Q: What does r²SCAN+rVV10//rev-vdW-DF2 give for the elementary step Al(CH3)3Cl* → Al(CH3)2Cl* + CH3* on CoAl(110) with mixed Al/Co termination (remark: the same calculation in rev-vdW-DF2 missed its lab check; no saddle, as the path falls straight to the products; the slab's lower magnetic state isn't used; further bonds break past the saddle)?
A: The energy of the proposed path's top above the adsorbed reactant is 0.09 eV.